Computed values

[r2SCAN] Ba3Cu4Ga2 (C2/m): n(Ga 4p) per atom summed over filled states = 3.2, barycentre of the filled part of the Ga 4p band referenced to the Fermi energy = -2.11 eV
[r2SCAN] As3BaF15 (P212121): n(Ba 5p) per atom summed over filled states = 6.0, centre of gravity of the occupied Ba 5p states with respect to the top of the valence band = -9.36 eV, n(As 4s) per atom summed over filled states = 0.9, centre of gravity of the occupied As 4s states with respect to the top of the valence band = -7.28 eV, n(As 4p) per atom summed over filled states = 1.0, centre of gravity of the occupied As 4p states with respect to the top of the valence band = -4.57 eV
[r2SCAN] Co5Ga6Mn (Immm): n(Ga 4p) per atom summed over filled states = 2.4, barycentre of the filled part of the Ga 4p band referenced to the Fermi energy = -4.62 eV
[r2SCAN+rVV10] CsH3KRb (P21/m): n(Cs 5p) per atom summed over filled states = 6.0, centre of gravity of the occupied Cs 5p states with respect to the top of the valence band = -8.14 eV, n(Rb 4p) per atom summed over filled states = 6.0, centre of gravity of the occupied Rb 4p states with respect to the top of the valence band = -10.47 eV, n(K 3p) per atom summed over filled states = 6.0, centre of gravity of the occupied K 3p states with respect to the top of the valence band = -13.22 eV
[r2SCAN] LiCe(BH4)3Cl (I-43m): n(Ce 5d) per atom summed over filled states = 1.6, n(Ce 4f) per atom summed over filled states = 1.2, centre of gravity of the occupied Ce 4f states with respect to the top of the valence band = -0.34 eV, n(B 2p) per atom summed over filled states = 2.7, centre of gravity of the occupied B 2p states with respect to the top of the valence band = -3.63 eV, n(H 1s) per atom summed over filled states = 0.9
[r2SCAN] In2NZr4 (I41/amd): n(N 2p) per atom summed over filled states = 4.0, barycentre of the filled part of the N 2p band referenced to the Fermi energy = -5.08 eV
[r2SCAN+rVV10] I6Rb5Tl (C2/m): n(Rb 4p) per atom summed over filled states = 6.0, centre of gravity of the occupied Rb 4p states with respect to the top of the valence band = -9.76 eV, n(Tl 6s) per atom summed over filled states = 2.0, centre of gravity of the occupied Tl 6s states with respect to the top of the valence band = -3.58 eV, n(Tl 6p) per atom summed over filled states = 0.9, n(I 5p) per atom summed over filled states = 5.7
[r2SCAN] Cu3FePd4 (C2/m): n(Fe 3d) per atom summed over filled states = 6.4, barycentre of the filled part of the Fe 3d band referenced to the Fermi energy = -3.74 eV, n(Pd 4d) per atom summed over filled states = 9.4, barycentre of the filled part of the Pd 4d band referenced to the Fermi energy = -3.05 eV, n(Cu 3d) per atom summed over filled states = 9.8, barycentre of the filled part of the Cu 3d band referenced to the Fermi energy = -2.48 eV
[r2SCAN] In3Y2Zn (P63/mmc): n(Y 4d) per atom summed over filled states = 2.2, barycentre of the filled part of the Y 4d band referenced to the Fermi energy = -1.96 eV, n(Zn 3d) per atom summed over filled states = 10, barycentre of the filled part of the Zn 3d band referenced to the Fermi energy = -7.46 eV, n(In 5s) per atom summed over filled states = 1.1, barycentre of the filled part of the In 5s band referenced to the Fermi energy = -6.18 eV
[r2SCAN] Sc2CoAs (Amm2): n(As 4p) per atom summed over filled states = 4.1, barycentre of the filled part of the As 4p band referenced to the Fermi energy = -3.51 eV
[r2SCAN] Al2Cs2O7Sb2 (P-3m1): n(Sb 5p) per atom summed over filled states = 1.6, centre of gravity of the occupied Sb 5p states with respect to the top of the valence band = -2.70 eV, n(O 2p) per atom summed over filled states = 5.2, centre of gravity of the occupied O 2p states with respect to the top of the valence band = -2.03 eV
[r2SCAN+U] BaPuO4(OH)·H2O (P-1): n(Ba 5p) per atom summed over filled states = 5.9, centre of gravity of the occupied Ba 5p states with respect to the top of the valence band = -10.21 eV, n(Pu 6d) per atom summed over filled states = 1.6, centre of gravity of the occupied Pu 6d states with respect to the top of the valence band = -3.05 eV, n(Pu 5f) per atom summed over filled states = 4.8, centre of gravity of the occupied Pu 5f states with respect to the top of the valence band = -1.57 eV
[r2SCAN] Ga4HoNi (Cmcm): n(Ho 5d) per atom summed over filled states = 2.3, barycentre of the filled part of the Ho 5d band referenced to the Fermi energy = -3.01 eV, n(Ni 3d) per atom summed over filled states = 8.9, barycentre of the filled part of the Ni 3d band referenced to the Fermi energy = -2.45 eV, n(Ga 4s) per atom summed over filled states = 1.1, barycentre of the filled part of the Ga 4s band referenced to the Fermi energy = -6.70 eV
[r2SCAN] KN2Pa (R-3m): n(N 2p) per atom summed over filled states = 3.9, centre of gravity of the occupied N 2p states with respect to the top of the valence band = -1.51 eV
[r2SCAN+rVV10] I4In2KRb (P2/m): n(In 5p) per atom summed over filled states = 0.9, n(I 5p) per atom summed over filled states = 5.5, centre of gravity of the occupied I 5p states with respect to the top of the valence band = -1.79 eV
[r2SCAN+rVV10] C17H15N2O3P (P-1): n(C 2p) per atom summed over filled states = 2.8, centre of gravity of the occupied C 2p states with respect to the top of the valence band = -4.48 eV, n(H 1s) per atom summed over filled states = 0.7, centre of gravity of the occupied H 1s states with respect to the top of the valence band = -5.90 eV, n(P 3p) per atom summed over filled states = 1.7, centre of gravity of the occupied P 3p states with respect to the top of the valence band = -5.57 eV
[r2SCAN+rVV10] C13H18N4S (P-1): n(S 3p) per atom summed over filled states = 4.4, centre of gravity of the occupied S 3p states with respect to the top of the valence band = -1.08 eV
[r2SCAN] BaRh6Ga12 (R-3m): n(Ba 5p) per atom summed over filled states = 5.9, barycentre of the filled part of the Ba 5p band referenced to the Fermi energy = -13.79 eV, n(Rh 4d) per atom summed over filled states = 8.4, barycentre of the filled part of the Rh 4d band referenced to the Fermi energy = -2.59 eV, n(Ga 4s) per atom summed over filled states = 1.1, barycentre of the filled part of the Ga 4s band referenced to the Fermi energy = -6.55 eV
[r2SCAN] Ca2MnRh2 (Immm): n(Mn 3d) per atom summed over filled states = 5.5, barycentre of the filled part of the Mn 3d band referenced to the Fermi energy = -3.15 eV, n(Rh 4d) per atom summed over filled states = 8.8, barycentre of the filled part of the Rh 4d band referenced to the Fermi energy = -1.99 eV
[r2SCAN+rVV10] CeSe4Tl4 (C2/m): n(Tl 6s) per atom summed over filled states = 1.8, centre of gravity of the occupied Tl 6s states with respect to the top of the valence band = -4.49 eV, n(Tl 6p) per atom summed over filled states = 1.1, n(Ce 5d) per atom summed over filled states = 2.1, n(Ce 4f) per atom summed over filled states = 1.0, centre of gravity of the occupied Ce 4f states with respect to the top of the valence band = -0.96 eV
[r2SCAN+rVV10] C14H14N4O3S (P21): n(C 2p) per atom summed over filled states = 2.6, centre of gravity of the occupied C 2p states with respect to the top of the valence band = -5.28 eV, n(H 1s) per atom summed over filled states = 0.6, centre of gravity of the occupied H 1s states with respect to the top of the valence band = -6.56 eV, n(O 2p) per atom summed over filled states = 4.7, centre of gravity of the occupied O 2p states with respect to the top of the valence band = -3.17 eV
[r2SCAN] CuSc5Se8 (F-43m): n(Cu 3d) per atom summed over filled states = 9.8, centre of gravity of the occupied Cu 3d states with respect to the top of the valence band = -1.07 eV, n(Sc 3d) per atom summed over filled states = 1.6, n(Se 4p) per atom summed over filled states = 4.8, centre of gravity of the occupied Se 4p states with respect to the top of the valence band = -2.57 eV
[r2SCAN] IrLa2Rh3Si4 (P-4m2): n(La 5d) per atom summed over filled states = 2.2, barycentre of the filled part of the La 5d band referenced to the Fermi energy = -3.04 eV, n(La 4f) per atom summed over filled states = 0.2, barycentre of the filled part of the La 4f band referenced to the Fermi energy = -2.37 eV, n(Rh 4d) per atom summed over filled states = 8.3, barycentre of the filled part of the Rh 4d band referenced to the Fermi energy = -3.47 eV
[r2SCAN] BaInNdO4 (P21/c): n(In 5p) per atom summed over filled states = 0.8, centre of gravity of the occupied In 5p states with respect to the top of the valence band = -2.74 eV, n(O 2p) per atom summed over filled states = 5.0, centre of gravity of the occupied O 2p states with respect to the top of the valence band = -1.44 eV
[r2SCAN] AgAuMg2 (P4/mmm): n(Ag 4d) per atom summed over filled states = 9.9, barycentre of the filled part of the Ag 4d band referenced to the Fermi energy = -5.35 eV, n(Au 5d) per atom summed over filled states = 9.8, barycentre of the filled part of the Au 5d band referenced to the Fermi energy = -5.09 eV
[r2SCAN] AsKO4Rb2 (I-42m): n(As 4p) per atom summed over filled states = 1.2, centre of gravity of the occupied As 4p states with respect to the top of the valence band = -3.67 eV, n(O 2p) per atom summed over filled states = 5.1, centre of gravity of the occupied O 2p states with respect to the top of the valence band = -1.46 eV
[r2SCAN] LaPdPt4 (F-43m): n(La 5d) per atom summed over filled states = 2.1, barycentre of the filled part of the La 5d band referenced to the Fermi energy = -3.18 eV, n(La 4f) per atom summed over filled states = 0.2, barycentre of the filled part of the La 4f band referenced to the Fermi energy = -2.24 eV, n(Pd 4d) per atom summed over filled states = 9.5, barycentre of the filled part of the Pd 4d band referenced to the Fermi energy = -1.55 eV
[r2SCAN+rVV10] C14H13NO4S (P21): n(C 2p) per atom summed over filled states = 2.8, centre of gravity of the occupied C 2p states with respect to the top of the valence band = -4.44 eV, n(H 1s) per atom summed over filled states = 0.7, centre of gravity of the occupied H 1s states with respect to the top of the valence band = -5.63 eV, n(O 2p) per atom summed over filled states = 4.7, centre of gravity of the occupied O 2p states with respect to the top of the valence band = -4.00 eV
[r2SCAN] Ag4CaMg8 (I4/mmm): n(Ag 4d) per atom summed over filled states = 9.9, barycentre of the filled part of the Ag 4d band referenced to the Fermi energy = -5.29 eV
[r2SCAN+rVV10] K6OBr2Cl2 (C2/m): n(K 3p) per atom summed over filled states = 6.0, centre of gravity of the occupied K 3p states with respect to the top of the valence band = -13.63 eV, n(O 2p) per atom summed over filled states = 5.4, centre of gravity of the occupied O 2p states with respect to the top of the valence band = -0.06 eV, n(Br 4p) per atom summed over filled states = 5.7, centre of gravity of the occupied Br 4p states with respect to the top of the valence band = -2.92 eV
[r2SCAN] AlMn2Pd4Sn (R-3m): n(Mn 3d) per atom summed over filled states = 5.4, barycentre of the filled part of the Mn 3d band referenced to the Fermi energy = -3.36 eV, n(Pd 4d) per atom summed over filled states = 9.4, barycentre of the filled part of the Pd 4d band referenced to the Fermi energy = -3.62 eV, n(Al 3p) per atom summed over filled states = 2.4, barycentre of the filled part of the Al 3p band referenced to the Fermi energy = -3.67 eV
[r2SCAN] Al5Ir3La2 (Ibam): n(La 5d) per atom summed over filled states = 2.2, barycentre of the filled part of the La 5d band referenced to the Fermi energy = -2.49 eV, n(La 4f) per atom summed over filled states = 0.2, barycentre of the filled part of the La 4f band referenced to the Fermi energy = -1.81 eV, n(Ir 5d) per atom summed over filled states = 8.1, barycentre of the filled part of the Ir 5d band referenced to the Fermi energy = -2.67 eV